First-principles data

At the DFT-PBE level, Au₂PbPAs [Amm2, #38] (cell parameters taken from Au₂PbPSb) shows a computed bandgap of 0.00 eV. According to r2SCAN+rVV10, MnCl₂ [C2/m, #12] has a maximum atom-resolved spin moment of 4.459 μ_B.